Computed values

Crystal & Space group & Case & Method & Remark & Result \\
\hline
tetragonal Ag2CaGeO4 & I-42m, No. 121 & [100] axis strained uniaxially by +2.4% & PBEsol & - & energy relative to the unstrained cell 1.011 meV/atom; uniaxial stress, positive in tension 0.964 GPa \\
orthorhombic Cl5Hf2SiSr2 & Immm, No. 71 & -0.5% (010) biaxial strain & PBEsol & - & energy relative to the unstrained cell 0.543 meV/atom; mean in-plane stress, positive in tension -0.438 GPa \\
orthorhombic ordered In0.75Ga0.25Sb0.25As0.75 & Pmm2, No. 25 & (001) plane strained biaxially by +2%, remaining dimensions unchanged & LDA & - & energy relative to the unstrained cell 8.604 meV/atom; mean in-plane stress, positive in tension 2.341 GPa \\
cubic Co3NiSi8 & Pm-3m, No. 221 & (110) plane strained biaxially by -4.5%, remaining dimensions unchanged & PET-OMAD-S (machine-learned potential) & - & energy relative to the unstrained cell 73.18 meV/atom; mean in-plane stress, positive in tension -23.58 GPa \\
wurtzite AlSb & - & -1% (11-20) biaxial strain & WC & - & energy relative to the unstrained cell 1.991 meV/atom; mean in-plane stress, positive in tension -1.095 GPa \\
monoclinic GeO6Si2 & C2, No. 5 & -1% (001) biaxial strain & PBEsol & - & energy relative to the unstrained cell 0.846 meV/atom; mean in-plane stress, positive in tension -0.792 GPa \\
Fe & Im-3m & +1.6% biaxial strain in the (001) plane & EAM (force field) & - & energy relative to the unstrained cell 3.965 meV/atom; mean in-plane stress, positive in tension 3.398 GPa \\
Sn2Ge3Te5 & C2/m & +1.5% biaxial strain in the (001) plane, other dimensions held & rev-vdW-DF2 & - & energy relative to the unstrained cell 4.678 meV/atom; mean in-plane stress, positive in tension 1.590 GPa \\
trigonal GaIn2N3 & P3m1, No. 156 & sheared by +3% between the [1-100] and [0001] axes & LDA & - & energy relative to the unstrained cell 2.170 meV/atom; shear stress 1.672 GPa \\
B20 MnSi & P2_13, No. 198 & [111] axis strained uniaxially by +0.8% & PET-OMat-S (machine-learned potential) & - & energy relative to the unstrained cell 0.677 meV/atom; uniaxial stress, positive in tension 2.369 GPa \\
Heusler Fe2SnTi & Fm-3m, No. 225 & sheared by +1.12% between the [001] and [110] axes & LDA & - & energy relative to the unstrained cell 0.606 meV/atom; shear stress 1.345 GPa \\
orthorhombic BaO3Ti & - & (010) plane strained biaxially by +2%, remaining dimensions unchanged & PBE & - & energy relative to the unstrained cell 9.046 meV/atom; mean in-plane stress, positive in tension 4.939 GPa \\
GeSi3 & P-4m2 & -1.5% biaxial strain in the (001) plane & Tersoff (force field) & - & energy relative to the unstrained cell 4.328 meV/atom; mean in-plane stress, positive in tension -2.258 GPa \\
Fe3CoNi8 & Pmmm & -0.75% biaxial strain in the (100) plane & MACE-MPA-0 (machine-learned potential) & - & energy relative to the unstrained cell 1.128 meV/atom; mean in-plane stress, positive in tension -2.204 GPa \\
orthorhombic ordered In0.25Al0.75P0.5As0.5 & Pmm2, No. 25 & +1.5% (010) biaxial strain & MACE-MPA-0 (machine-learned potential) & - & energy relative to the unstrained cell 4.902 meV/atom; mean in-plane stress, positive in tension 2.218 GPa \\
PtIn2 & Fm-3m & +2% biaxial strain in the (001) plane, other dimensions held & PBEsol & doubtful & energy relative to the unstrained cell 12.02 meV/atom \\